Relaxed structures from a DFT study of Cu on Ga's site next to Si on As's site in GaAs (F-43m)

They can include metastable forms and reference structures, such as a clean host or a free molecule. Learned potentials proposed many of the starting structures, and made any amorphous part.

A periodic cell (As127CuGa127Si, charge -1), relaxed in r2SCAN:
256
Lattice="-11.3357 11.3357 11.3357 11.3357 -11.3357 11.3357 11.3357 11.3357 -11.3357" pbc="T T T"
Cu 11.28 11.281 -11.28
Ga 11.383 8.56 -8.56
Ga 8.559 11.384 -8.56
As 7.09 7.091 -7.09
As 12.756 7.106 -7.105
As 9.937 9.938 -7.119
As 7.105 12.756 -7.105
Ga 5.667 5.668 -5.668
Ga 11.338 5.683 -5.683
Ga 8.517 8.517 -5.692
Ga 5.683 11.338 -5.683
As 12.751 4.259 -4.259
As 9.915 7.09 -4.26
As 7.089 9.915 -4.26
As 4.258 12.752 -4.259
As 7.067 4.242 -4.242
As 4.242 7.067 -4.242
Ga 5.633 2.821 -2.82
Ga 11.335 2.839 -2.838
Ga 17.014 2.827 -2.826
Ga 2.82 5.633 -2.82
Ga 8.493 5.667 -2.84
Ga 14.171 5.666 -2.832
Ga 5.666 8.494 -2.84
Ga 11.335 8.503 -2.839
Ga 2.838 11.335 -2.838
Ga 8.502 11.336 -2.839
Ga 5.665 14.172 -2.832
Ga 2.826 17.015 -2.826
As 7.075 1.414 -1.414
As 12.752 1.418 -1.418
As 18.44 1.42 -1.419
As 4.2 4.201 -1.385
As 15.588 4.249 -1.417
As 9.916 4.253 -1.421
As 1.413 7.076 -1.414
As 7.069 7.07 -1.416
As 12.751 7.086 -1.419
As 4.252 9.916 -1.421
As 9.914 9.915 -1.419
As 1.418 12.753 -1.418
As 7.085 12.752 -1.419
As 4.249 15.589 -1.417
As 1.419 18.441 -1.419
Si 1.328 1.328 -1.328
Ga 5.648 -0.004 0.004
Ga 11.335 -0.001 0.001
Ga 17.019 0.01 -0.009
Ga 2.732 2.733 0.025
Ga 8.495 2.832 -0.005
Ga 14.173 2.832 0
Ga -0.005 5.649 0.004
Ga 5.64 5.64 -0.001
Ga 11.334 5.668 -0.003
Ga 2.831 8.496 -0.005
Ga 8.493 8.494 -0.002
Ga -0.002 11.335 0.001
Ga 5.667 11.335 -0.003
Ga 11.334 11.335 0.001
Ga 2.831 14.174 0
Ga 0.009 17.02 -0.009
As 1.448 -1.333 1.333
As -1.334 1.449 1.334
As 7.081 -1.418 1.418
As 12.754 -1.421 1.421
As 18.454 -1.398 1.398
As 4.258 1.419 1.439
As 9.916 1.415 1.414
As 15.591 1.415 1.416
As 7.083 4.248 1.416
As 12.752 4.248 1.413
As 1.418 4.259 1.439
As -1.419 7.082 1.418
As 4.247 7.083 1.416
As 9.917 7.084 1.415
As 1.415 9.916 1.414
As 7.084 9.918 1.415
As -1.422 12.755 1.421
As 4.247 12.752 1.413
As 1.415 15.592 1.416
As -1.399 18.455 1.398
Ga 5.67 -2.84 2.84
Ga 11.337 -2.842 2.842
Ga 17.027 -2.818 2.819
Ga 2.844 -0.029 2.83
Ga 8.499 -0.003 2.833
Ga 14.174 0 2.833
Ga -0.03 2.845 2.83
Ga 5.671 2.829 2.839
Ga 11.334 2.829 2.829
Ga 17.004 2.84 2.835
Ga -2.84 5.67 2.84
Ga 2.828 5.672 2.839
Ga 8.499 5.665 2.829
Ga 14.166 5.666 2.831
Ga -0.004 8.5 2.833
Ga 5.665 8.499 2.829
Ga 11.332 8.503 2.836
Ga -2.843 11.338 2.842
Ga 2.829 11.335 2.829
Ga 8.502 11.332 2.836
Ga -0.001 14.175 2.833
Ga 5.665 14.167 2.831
Ga -2.819 17.028 2.819
Ga 2.839 17.005 2.835
As 15.595 -1.42 4.246
As 1.419 1.42 4.231
As 12.754 1.416 4.25
As 9.917 4.244 4.244
As 7.08 7.081 4.246
As 12.75 7.078 4.245
As 4.243 9.918 4.244
As 1.415 12.755 4.25
As 7.077 12.751 4.245
As -1.421 15.596 4.246
As 7.09 -4.255 4.255
As 12.752 -4.266 4.266
As 4.265 -1.421 4.266
As 9.92 -1.418 4.252
As 7.091 1.415 4.258
As -1.422 4.266 4.266
As 4.25 4.251 4.251
As 15.583 4.252 4.252
As -4.255 7.09 4.255
As 1.414 7.091 4.258
As -1.418 9.921 4.252
As 9.917 9.917 4.254
As -4.266 12.752 4.266
As 4.251 15.584 4.252
Ga 5.669 -5.671 5.671
Ga 11.336 -5.695 5.696
Ga 2.839 -2.835 5.667
Ga 8.506 -2.836 5.67
Ga 14.175 -2.842 5.669
Ga 0.009 0.01 5.652
Ga 5.675 -0.003 5.675
Ga 11.338 -0.001 5.668
Ga -2.835 2.84 5.667
Ga 2.826 2.827 5.656
Ga 8.505 2.831 5.67
Ga 14.168 2.836 5.67
Ga -5.672 5.67 5.671
Ga -0.004 5.676 5.675
Ga 5.664 5.665 5.666
Ga 11.332 5.661 5.66
Ga -2.837 8.507 5.67
Ga 2.831 8.505 5.67
Ga 8.495 8.496 5.666
Ga 14.164 8.497 5.664
Ga -5.696 11.337 5.696
Ga -0.001 11.339 5.668
Ga 5.66 11.332 5.66
Ga 11.331 11.332 5.687
Ga -2.842 14.176 5.669
Ga 2.836 14.168 5.67
Ga 8.496 14.164 5.664
As 7.084 -7.085 7.085
As 12.72 -7.135 7.135
As 4.251 -4.252 7.088
As 9.919 -4.252 7.088
As 1.415 -1.415 7.08
As 7.092 -1.418 7.092
As 12.756 -1.419 7.083
As -1.416 1.415 7.08
As 4.249 1.418 7.083
As 9.923 1.417 7.088
As 1.417 4.249 7.083
As 7.083 4.248 7.084
As -4.253 4.252 7.088
As 12.752 4.253 7.086
As -7.086 7.085 7.085
As -1.419 7.092 7.092
As 4.248 7.083 7.084
As 9.914 7.07 7.07
As -4.253 9.92 7.088
As 1.416 9.923 7.088
As 7.069 9.915 7.07
As 12.754 9.897 7.077
As -7.136 12.721 7.135
As -1.42 12.757 7.083
As 4.253 12.753 7.086
As 9.896 12.755 7.077
Ga 8.496 -5.664 8.507
Ga 5.665 -2.83 8.505
Ga 11.34 -2.84 8.504
Ga 2.831 0 8.498
Ga 8.506 -0.001 8.507
Ga 0 2.832 8.498
Ga 5.665 2.833 8.5
Ga 11.335 2.838 8.504
Ga -2.831 5.666 8.505
Ga 2.832 5.666 8.5
Ga 8.5 5.669 8.496
Ga -5.664 8.497 8.507
Ga -0.001 8.507 8.507
Ga 5.668 8.501 8.496
Ga 11.306 8.506 8.491
Ga -2.841 11.341 8.504
Ga 2.837 11.336 8.504
Ga 8.505 11.307 8.491
Ga 11.31 -8.603 8.603
Ga -8.604 11.311 8.603
As 9.896 -7.077 9.917
As 7.077 -4.244 9.921
As 4.247 -1.412 9.919
As 9.921 -1.419 9.921
As 1.418 1.418 9.919
As 7.085 1.419 9.92
As -1.413 4.248 9.919
As 4.258 4.259 9.92
As 9.919 4.256 9.921
As -4.245 7.078 9.921
As 1.419 7.086 9.92
As 7.105 7.106 9.915
As -7.077 9.897 9.917
As -1.42 9.922 9.921
As 4.256 9.92 9.921
As 10.002 10.002 9.887
Ga 5.66 -5.659 11.339
Ga 2.829 -2.829 11.337
Ga 8.502 -2.836 11.339
Ga 5.667 0.003 11.337
Ga -2.83 2.829 11.337
Ga 2.838 2.839 11.336
Ga 8.502 2.839 11.336
Ga -5.66 5.661 11.339
Ga 0.002 5.668 11.337
Ga 5.683 5.683 11.333
Ga -2.837 8.503 11.339
Ga 2.838 8.503 11.336
Ga 8.559 8.56 11.288
Ga 8.505 -8.491 11.365
Ga -8.491 8.506 11.365
As 7.069 -7.07 12.757
As 4.243 -4.243 12.754
As 1.415 -1.414 12.755
As 7.084 -1.415 12.754
As -1.414 1.415 12.755
As 4.252 1.421 12.755
As -4.244 4.244 12.754
As 1.421 4.253 12.755
As 7.089 4.26 12.756
As -7.07 7.07 12.757
As -1.415 7.084 12.754
As 4.26 7.09 12.756
Ga 5.665 -2.829 14.172
Ga 2.831 0.005 14.176
Ga 0.005 2.832 14.176
Ga 5.666 2.84 14.178
Ga -2.83 5.666 14.172
Ga 2.839 5.667 14.178
As 4.247 -1.416 15.588
As 1.413 1.414 15.596
As -1.417 4.248 15.588
As 4.242 4.242 15.604
Ga 2.82 2.821 17.038

A periodic cell (As127CuGa127Si, charge -2, net moment 1 μB), relaxed in r2SCAN:
256
Lattice="-11.3357 11.3357 11.3357 11.3357 -11.3357 11.3357 11.3357 11.3357 -11.3357" pbc="T T T"
Cu 11.312 11.313 -11.313
Ga 11.394 8.551 -8.551
Ga 8.55 11.394 -8.551
As 7.091 7.092 -7.091
As 12.753 7.092 -7.092
As 9.931 9.932 -7.119
As 7.092 12.754 -7.092
Ga 5.672 5.672 -5.672
Ga 11.342 5.676 -5.675
Ga 8.519 8.52 -5.693
Ga 5.675 11.343 -5.675
As 12.753 4.252 -4.252
As 9.917 7.089 -4.26
As 7.089 9.918 -4.26
As 4.251 12.753 -4.252
As 7.075 4.247 -4.247
As 4.247 7.075 -4.247
Ga 5.637 2.831 -2.831
Ga 11.335 2.835 -2.834
Ga 17.022 2.822 -2.822
Ga 2.83 5.637 -2.831
Ga 8.498 5.67 -2.842
Ga 14.174 5.664 -2.831
Ga 5.67 8.498 -2.842
Ga 11.337 8.503 -2.842
Ga 2.834 11.336 -2.834
Ga 8.503 11.338 -2.842
Ga 5.663 14.175 -2.831
Ga 2.822 17.023 -2.822
As 7.071 1.416 -1.415
As 12.754 1.417 -1.416
As 18.446 1.416 -1.416
As 4.22 4.22 -1.391
As 15.592 4.248 -1.416
As 9.915 4.252 -1.42
As 1.415 7.071 -1.415
As 7.079 7.08 -1.418
As 12.752 7.086 -1.419
As 4.251 9.915 -1.42
As 9.918 9.918 -1.42
As 1.416 12.755 -1.416
As 7.085 12.753 -1.419
As 4.248 15.592 -1.416
As 1.416 18.447 -1.416
Si 1.325 1.325 -1.325
Ga 5.639 -0.003 0.003
Ga 11.335 0 0.001
Ga 17.028 0.006 -0.005
Ga 2.738 2.739 -0.031
Ga 8.491 2.831 -0.006
Ga 14.176 2.831 0.001
Ga -0.004 5.64 0.003
Ga 5.649 5.65 -0.012
Ga 11.334 5.667 -0.003
Ga 2.83 8.492 -0.006
Ga 8.498 8.499 -0.004
Ga -0.001 11.335 0.001
Ga 5.667 11.334 -0.002
Ga 2.831 14.176 0.001
Ga 0.005 17.028 -0.005
As 1.41 -1.348 1.348
As -1.349 1.41 1.348
As 7.078 -1.417 1.417
As 12.755 -1.417 1.418
As 18.454 -1.404 1.404
As 4.244 1.422 1.426
As 9.914 1.415 1.414
As 15.595 1.416 1.416
As 1.422 4.244 1.426
As 7.079 4.248 1.415
As 12.752 4.248 1.414
As -1.418 7.079 1.417
As 4.247 7.08 1.415
As 9.917 7.085 1.416
As 1.415 9.915 1.414
As 7.084 9.918 1.416
As -1.418 12.756 1.418
As 4.248 12.753 1.414
As 1.415 15.595 1.416
As -1.405 18.454 1.404
Ga 5.667 -2.84 2.84
Ga 11.34 -2.837 2.837
Ga 17.029 -2.816 2.816
Ga 2.829 -0.037 2.81
Ga 8.497 -0.005 2.833
Ga 14.177 0.002 2.832
Ga -0.038 2.83 2.81
Ga 5.661 2.82 2.828
Ga 11.333 2.83 2.83
Ga 17.007 2.841 2.838
Ga -2.841 5.668 2.84
Ga 2.819 5.662 2.828
Ga 8.496 5.663 2.827
Ga 14.165 5.669 2.834
Ga -0.005 8.497 2.833
Ga 5.662 8.496 2.827
Ga 11.33 8.503 2.839
Ga -2.838 11.34 2.837
Ga 2.829 11.334 2.83
Ga 8.502 11.331 2.839
Ga 0.001 14.177 2.832
Ga 5.668 14.165 2.834
Ga -2.816 17.029 2.816
Ga 2.84 17.007 2.838
As 15.595 -1.418 4.247
As 1.416 1.416 4.225
As 4.247 4.248 4.246
As 9.916 4.245 4.245
As 7.08 7.081 4.246
As 12.75 7.081 4.248
As 4.244 9.917 4.245
As 7.081 12.751 4.248
As -1.418 15.596 4.247
As 7.09 -4.255 4.255
As 12.753 -4.256 4.256
As 4.26 -1.419 4.26
As 9.92 -1.418 4.251
As 7.087 1.415 4.255
As 12.754 1.417 4.25
As -1.419 4.26 4.26
As 15.583 4.254 4.254
As -4.256 7.09 4.255
As 1.414 7.088 4.255
As -1.418 9.92 4.251
As 9.918 9.919 4.257
As -4.256 12.754 4.256
As 1.416 12.755 4.25
As 4.253 15.583 4.254
Ga 0.005 0.006 5.643
Ga 2.822 2.822 5.649
Ga 5.674 -5.675 5.675
Ga 11.348 -5.686 5.686
Ga 2.84 -2.838 5.664
Ga 8.508 -2.839 5.673
Ga 14.178 -2.837 5.666
Ga 5.672 -0.007 5.671
Ga 11.338 -0.002 5.669
Ga -2.838 2.841 5.664
Ga 8.501 2.83 5.667
Ga 14.166 2.839 5.672
Ga -5.675 5.674 5.675
Ga -0.008 5.673 5.671
Ga 5.66 5.661 5.661
Ga 11.328 5.665 5.663
Ga -2.84 8.508 5.673
Ga 2.829 8.502 5.667
Ga 8.495 8.496 5.668
Ga 14.155 8.508 5.674
Ga -5.686 11.348 5.686
Ga -0.002 11.338 5.669
Ga 5.664 11.328 5.663
Ga 11.332 11.333 5.696
Ga -2.838 14.178 5.666
Ga 2.839 14.167 5.672
Ga 8.507 14.156 5.674
As 7.09 -7.088 7.088
As 12.726 -7.115 7.116
As 4.253 -4.253 7.088
As 9.921 -4.256 7.088
As 1.415 -1.416 7.076
As 7.091 -1.419 7.091
As 12.755 -1.42 7.084
As -1.416 1.416 7.076
As 4.248 1.416 7.079
As 9.922 1.417 7.088
As 1.416 4.248 7.079
As 7.082 4.247 7.082
As -4.254 4.254 7.088
As 12.751 4.257 7.088
As -7.088 7.09 7.088
As -1.419 7.091 7.091
As 4.247 7.082 7.082
As 9.916 7.076 7.076
As -4.257 9.921 7.088
As 1.416 9.922 7.088
As 7.075 9.917 7.076
As 12.757 9.91 7.092
As -7.116 12.727 7.116
As -1.421 12.756 7.084
As 4.256 12.752 7.088
As 9.909 12.758 7.092
Ga 8.507 -5.674 8.516
Ga 5.668 -2.834 8.506
Ga 11.341 -2.844 8.505
Ga 2.831 -0.001 8.495
Ga 8.506 -0.002 8.506
Ga -0.002 2.832 8.495
Ga 5.663 2.831 8.497
Ga 11.334 2.841 8.504
Ga -2.834 5.669 8.506
Ga 2.83 5.664 8.497
Ga 8.497 5.672 8.495
Ga -5.675 8.508 8.516
Ga -0.003 8.506 8.506
Ga 5.671 8.498 8.495
Ga 11.298 8.525 8.506
Ga -2.845 11.342 8.505
Ga 2.84 11.335 8.504
Ga 8.525 11.298 8.506
Ga 11.366 -8.597 8.597
Ga -8.597 11.367 8.597
As 9.909 -7.091 9.914
As 7.081 -4.248 9.921
As 4.247 -1.413 9.919
As 9.922 -1.421 9.921
As 1.416 1.417 9.917
As 7.085 1.419 9.919
As -1.414 4.248 9.919
As 4.251 4.252 9.918
As 9.919 4.26 9.92
As -4.249 7.081 9.921
As 1.418 7.086 9.919
As 7.092 7.092 9.918
As -7.092 9.91 9.914
As -1.421 9.922 9.921
As 4.259 9.92 9.92
As 9.987 9.988 9.926
Ga 5.664 -5.663 11.343
Ga 2.829 -2.829 11.338
Ga 8.502 -2.838 11.341
Ga -0.001 0 11.336
Ga 5.667 0.003 11.337
Ga -2.83 2.83 11.338
Ga 2.834 2.835 11.336
Ga 8.503 2.842 11.334
Ga -5.664 5.665 11.343
Ga 0.002 5.667 11.337
Ga 5.675 5.676 11.329
Ga -2.839 8.503 11.341
Ga 2.841 8.503 11.334
Ga 8.55 8.551 11.277
Ga 8.525 -8.506 11.373
Ga -8.506 8.525 11.373
As 7.075 -7.075 12.755
As 4.244 -4.244 12.755
As 1.415 -1.413 12.757
As 7.084 -1.415 12.754
As -1.414 1.415 12.757
As 4.251 1.42 12.756
As -4.245 4.245 12.755
As 1.42 4.252 12.756
As 7.089 4.26 12.754
As -7.076 7.076 12.755
As -1.416 7.085 12.754
As 4.259 7.089 12.754
Ga 5.662 -2.827 14.175
Ga 2.83 0.006 14.18
Ga 0.006 2.831 14.18
Ga 5.67 2.842 14.173
Ga -2.828 5.663 14.175
Ga 2.842 5.67 14.173
As 4.248 -1.414 15.592
As 1.415 1.416 15.6
As -1.415 4.248 15.592
As 4.247 4.247 15.596
Ga 2.83 2.831 17.034

A periodic cell (As127CuGa127Si, charge -3), relaxed in r2SCAN:
256
Lattice="-11.3357 11.3357 11.3357 11.3357 -11.3357 11.3357 11.3357 11.3357 -11.3357" pbc="T T T"
As 12.751 7.084 -7.085
As 9.921 9.923 -7.118
As 7.083 12.752 -7.084
Ga 5.678 5.679 -5.679
Ga 17.013 5.656 -5.656
Ga 8.518 8.519 -5.695
Ga 14.176 8.492 -5.673
Ga 11.333 11.334 -5.701
Ga 8.491 14.177 -5.673
Ga 5.655 17.014 -5.656
As 7.088 4.255 -4.256
As 4.254 7.09 -4.256
As 9.92 7.089 -4.26
As 7.088 9.921 -4.26
As 12.75 9.918 -4.263
As 9.917 12.751 -4.262
As 12.754 4.246 -4.246
As 15.589 7.079 -4.245
As 4.245 12.755 -4.246
As 7.078 15.591 -4.245
Ga 5.661 2.841 -2.843
Ga 11.339 2.83 -2.83
Ga 17.022 2.815 -2.808
Ga 8.506 5.674 -2.842
Ga 14.173 5.663 -2.826
Ga 5.673 8.507 -2.842
Ga 11.338 8.504 -2.843
Ga 2.829 11.34 -2.83
Ga 8.503 11.339 -2.843
Ga 5.662 14.174 -2.826
Ga 2.814 17.024 -2.808
As 1.355 1.356 -1.354
As 7.071 1.415 -1.416
As 12.757 1.414 -1.415
As 4.26 4.261 -1.419
As 9.916 4.251 -1.417
As 15.588 4.25 -1.413
As 1.414 7.072 -1.417
As 7.092 7.093 -1.42
As 12.749 7.087 -1.417
As 4.249 9.917 -1.417
As 9.92 9.921 -1.42
As 1.413 12.759 -1.415
As 7.086 12.75 -1.417
As 4.249 15.589 -1.414
Ga 2.799 2.8 -0.067
Ga 11.336 -0.001 0
Ga 17.043 0.002 0.003
Ga 8.491 2.831 -0.005
Ga 14.177 2.832 0.007
Ga 19.862 2.784 0.048
Ga 5.67 5.671 -0.012
Ga 11.333 5.669 0.003
Ga 17.003 5.664 0.013
Ga 2.83 8.492 -0.005
Ga 8.505 8.506 0
Ga -0.002 11.337 0
Ga 5.668 11.334 0.003
Ga 11.334 11.335 0.002
Ga 2.831 14.178 0.007
Ga 0.001 17.044 0.002
Ga 5.663 17.004 0.013
Ga 2.783 19.864 0.048
As 1.355 -1.354 1.356
As 7.071 -1.417 1.416
As 12.758 -1.415 1.414
As -1.356 1.356 1.357
As 4.217 1.41 1.411
As 9.913 1.412 1.413
As 15.595 1.415 1.416
As 1.409 4.218 1.411
As 7.076 4.246 1.414
As 12.751 4.251 1.419
As -1.418 7.072 1.416
As 4.245 7.077 1.414
As 9.916 7.085 1.421
As 1.411 9.914 1.413
As 7.084 9.917 1.421
As 12.748 9.92 1.424
As 9.919 12.749 1.424
As -1.416 12.759 1.414
As 4.25 12.752 1.419
As 1.414 15.597 1.416
Ga 5.661 -2.843 2.842
Ga 11.339 -2.83 2.831
Ga 17.023 -2.809 2.816
Ga 2.799 -0.068 2.801
Ga 8.491 -0.005 2.832
Ga 14.177 0.006 2.833
Ga 19.862 0.047 2.785
Ga -0.069 2.8 2.801
Ga 5.642 2.814 2.814
Ga 11.329 2.83 2.83
Ga 17.006 2.84 2.841
Ga 2.812 5.643 2.814
Ga 8.491 5.661 2.832
Ga 14.161 5.676 2.844
Ga -0.007 8.492 2.832
Ga 5.66 8.492 2.832
Ga 11.327 8.506 2.85
Ga -2.832 11.34 2.831
Ga 2.828 11.33 2.83
Ga 8.504 11.329 2.85
Ga 0.005 14.178 2.833
Ga 5.675 14.162 2.844
Ga -2.81 17.024 2.816
Ga 2.839 17.007 2.841
Ga 0.046 19.864 2.784
As 12.754 -4.246 4.247
As 1.409 1.41 4.219
As 7.076 1.414 4.247
As 4.241 4.242 4.243
As 9.915 4.243 4.243
As 1.412 7.077 4.247
As 7.08 7.082 4.25
As 4.242 9.916 4.244
As -4.248 12.755 4.247
As 7.088 -4.257 4.256
As 4.26 -1.419 4.262
As 9.916 -1.418 4.251
As 15.588 -1.414 4.251
As 12.751 1.418 4.251
As -1.42 4.261 4.262
As 15.58 4.255 4.256
As 12.748 7.088 4.261
As -1.419 9.917 4.251
As 9.917 9.918 4.27
As 7.087 12.749 4.261
As 1.417 12.752 4.252
As -1.415 15.589 4.251
As 4.254 15.582 4.256
Ga 2.812 2.814 5.644
Ga 8.506 -2.843 5.675
Ga 14.173 -2.827 5.664
Ga 5.67 -0.013 5.672
Ga 11.333 0.002 5.669
Ga 17.003 0.013 5.665
Ga 8.491 2.832 5.662
Ga 14.161 2.843 5.677
Ga -0.014 5.671 5.672
Ga 5.657 5.658 5.659
Ga 11.313 5.672 5.673
Ga -2.844 8.507 5.675
Ga 2.83 8.492 5.662
Ga 8.492 8.493 5.692
Ga 0.001 11.334 5.669
Ga 5.671 11.314 5.673
Ga -2.828 14.174 5.664
Ga 2.842 14.162 5.677
Ga 0.011 17.004 5.665
As 12.751 -7.085 7.085
As 9.92 -4.261 7.09
As 7.092 -1.421 7.094
As 12.749 -1.418 7.088
As 4.245 1.414 7.077
As 9.916 1.421 7.086
As 1.412 4.246 7.077
As 7.08 4.249 7.082
As 12.748 4.261 7.089
As -1.422 7.093 7.094
As 4.248 7.082 7.082
As 9.932 7.089 7.089
As 15.574 7.091 7.092
As -4.262 9.921 7.09
As 1.419 9.917 7.086
As 7.088 9.933 7.09
As 12.742 9.908 7.112
As 4.259 12.749 7.089
As 9.907 12.743 7.112
As -7.086 12.752 7.085
As -1.419 12.751 7.088
As 7.09 15.575 7.092
Ga 8.518 -5.695 8.52
Ga 14.176 -5.674 8.493
Ga 5.673 -2.843 8.508
Ga 11.337 -2.843 8.505
Ga 2.83 -0.005 8.493
Ga 8.505 -0.001 8.507
Ga -0.007 2.831 8.493
Ga 5.66 2.832 8.493
Ga 11.328 2.849 8.506
Ga -2.844 5.674 8.508
Ga 2.831 5.661 8.493
Ga 8.492 5.691 8.493
Ga -5.696 8.519 8.519
Ga -0.002 8.506 8.507
Ga 5.69 8.493 8.493
Ga -2.844 11.339 8.505
Ga 2.848 11.329 8.506
Ga 11.227 8.592 8.593
Ga 8.591 11.229 8.593
As 9.921 -7.119 9.923
As 7.088 -4.261 9.922
As 4.249 -1.418 9.918
As 9.92 -1.421 9.922
As 1.411 1.412 9.915
As 7.084 1.421 9.918
As 4.242 4.243 9.917
As -1.419 4.25 9.918
As 9.917 4.27 9.919
As -4.262 7.089 9.922
As 1.42 7.085 9.918
As 7.088 7.089 9.933
As 12.742 7.111 9.909
As -7.12 9.923 9.923
As -1.422 9.921 9.922
As 4.268 9.918 9.919
As 7.11 12.743 9.909
Si 10.024 10.025 10.025
Ga 8.591 8.592 11.229
Ga 11.332 -5.701 11.334
Ga 2.829 -2.83 11.34
Ga 8.503 -2.843 11.339
Ga 5.668 0.002 11.334
Ga -2.832 2.83 11.341
Ga 2.828 2.829 11.331
Ga 8.505 2.849 11.329
Ga 0.001 5.669 11.335
Ga 5.671 5.672 11.314
Ga -2.844 8.504 11.339
Ga 2.848 8.506 11.329
Ga -5.703 11.334 11.334
Cu 11.322 11.324 11.324
As 7.087 4.26 12.75
As 9.907 7.111 12.743
As 7.11 9.908 12.744
As 7.083 -7.085 12.753
As 4.245 -4.246 12.756
As 7.086 -1.417 12.751
As 4.25 1.418 12.753
As -4.248 4.246 12.756
As 1.417 4.251 12.753
As -7.086 7.084 12.752
As -1.419 7.087 12.751
As 4.259 7.088 12.75
Ga 8.491 -5.674 14.178
Ga 5.662 -2.827 14.175
Ga 2.831 0.006 14.178
Ga 0.005 2.832 14.179
Ga 5.675 2.843 14.163
Ga -2.828 5.663 14.175
Ga 2.842 5.676 14.163
As 7.078 -4.246 15.591
As 4.249 -1.414 15.59
As 1.414 1.415 15.597
As -1.415 4.25 15.59
As 4.254 4.255 15.582
As 7.09 7.091 15.576
Ga 2.814 -2.809 17.024
Ga 0.001 0.002 17.044
Ga 5.663 0.012 17.005
Ga -2.81 2.815 17.024
Ga 2.839 2.84 17.008
Ga 0.011 5.664 17.005
Ga 2.783 0.047 19.864
Ga 0.046 2.784 19.864
